First-principles data

Within optB86b-vdW on r²SCAN geometries, dissolved Mo in Ta (Im-3m) (remark: the same calculation in r2SCAN missed its lab check on differences between solutes) is found to have an equilibrium activation energy of diffusion by vacancies, from its most stable site of 4.38 eV.

Solute W atoms in titanium (No. 194) was studied in optB86b-vdW on r²SCAN geometries (remark: the same calculation in r2SCAN missed its lab check on differences between solutes; this route is in doubt), where its equilibrium activation energy of diffusion by vacancies, from its most stable site equals 2.61 eV.

Within PBEsol on r²SCAN geometries, solute Li atoms in molybdenum (No. 229) (remark: the same calculation in r2SCAN missed its lab check on differences between solutes) is found to have an equilibrium activation energy of diffusion by vacancies, from its most stable site of 4.25 eV.

Solute W atoms in osmium (No. 194) was studied in RPBE on r²SCAN geometries (remark: the same calculation in r2SCAN missed its lab check on differences between solutes), where its equilibrium activation energy of diffusion by vacancies, from its most stable site equals 6.07 eV.

Dissolved Al in Cu (Fm-3m) was studied in RPBE on r²SCAN geometries (remark: the same calculation in r2SCAN missed its lab check on differences between solutes), where its equilibrium activation energy of diffusion by vacancies, from its most stable site equals 1.57 eV.

Solute La atoms in iridium (No. 225) was studied in optB86b-vdW on r²SCAN geometries (remark: the same calculation in r2SCAN missed its lab check on differences between solutes; may not be converged with the cell's size; this route is in doubt), where its equilibrium activation energy of diffusion by vacancies, from its most stable site equals 3.15 eV.

Dissolved Al in W (Im-3m) was studied in RPBE on r²SCAN geometries (remark: the same calculation in r2SCAN missed its lab check on differences between solutes), where its equilibrium activation energy of diffusion by vacancies, from its most stable site equals 4.91 eV.

Within PBEsol on r²SCAN geometries, dissolved Mo in Rh (Fm-3m) (remark: the same calculation in r2SCAN missed its lab check on differences between solutes; this route is in doubt) is found to have an equilibrium activation energy of diffusion by vacancies, from its most stable site of 4.33 eV.